Simulation summary

Q: What does PBEsol give for antiperovskite Sc3InB (#221)?
A: The net magnetization is 0.00 Bohr magnetons per atom.

Task: estimate the r2SCAN result for tetragonal ScHf7Os8 (#123).
Answer: net magnetization 0.00 Bohr magnetons per atom

Task: estimate the r2SCAN result for scheelite LaNbO4.
Answer: net magnetization 0.00 Bohr magnetons per atom

Task: estimate the HSE06 result for zircon ThGeO4.
Answer: net magnetization 0.00 Bohr magnetons per atom